{"formula": "Mg2Zn2S2SeTe", "sg": "Pmm2", "case": "1 + 1 superlattice", "xc": "HSE", "mean Mg–neighbor distance (4 nearest neighbors) [Å]": 2.555}